Simulation summary

Crystal  Case  Method  Result
gaseous OiPr  name: isopropoxyl radical  ωB97X-D3(BJ)  least positive Hirshfeld (stockholder) charge carried by any one CH3 group 0.02 e; maximum Hirshfeld partial charge among the CH3 groups 0.06 e; net Hirshfeld charge on the CH fragment 0.05 e; Hirshfeld charge of the oxygen atom -0.13 e; minimum Hirshfeld spin population of an individual CH3 moiety 0.01; maximum Hirshfeld spin on an individual CH3 fragment 0.10
gaseous Hnacnac  name: N,N'-dimethyl-2,4-pentanediimine (enamine)  ωB97X-D3(BJ)  least positive Hirshfeld (stockholder) charge carried by any one CH3 group 0.06 e; maximum Hirshfeld partial charge among the CH3 groups 0.10 e; Hirshfeld charge on each C atom that bears no H 0.06 e; net Hirshfeld charge on the NH fragment -0.02 e; net Hirshfeld charge on the CH fragment -0.12 e; q_Hirshfeld of the N atom not bonded to H -0.21 e